DFT results

Calculations on Cd<sub>5</sub>SeS<sub>2</sub>Te<sub>2</sub> (Cm) with TPSS (remark: doubtful: it includes the strain energy of another functional's geometry) yield an energy of mixing from Cd5S3Te2 and Cd5Se3Te2 in the Imm2 structure of 1.653 meV/atom.